Calculated properties

When a gain peak (mostly the C-H stretch of CH3 bonded to N; the 2nd highest in wavenumber of 3 such) in the infrared difference spectrum (after less before, reacting groups only, field normal to the surface, 20 cm-1 line width) of the step O-H* + Hf(NMe2)4 → O-Hf(NMe2)3* + HNMe2 on MgO(111) with a bridging OH density of 13.1 nm⁻² (0.9 nm² supercell) is calculated with r²SCAN+rVV10 (remark: not checked against measurements; the product may have lower forms), the infrared intensity gained (per cell, as that of one line of the same height) is 170 km/mol.